First-principles data

Compound, System, Theory, Remark, "C 1s BE (vs. E_vac of the adsorbate-free surface, one-point calibration to experiment) [eV]"
bare monoclinic ZrO2(-111), "C atom (in C5H7O2; bonded to O and 2 C; one of 2 alike) of reacted acetylacetone (enol) (split into C5H7O2 (on Zr) and H (on O)), coverage 0.75 per nm²", HSE06 ΔSCF on r²SCAN+rVV10 geometries, "its lab check passed, but had no case like this; other products may be lower", 292.35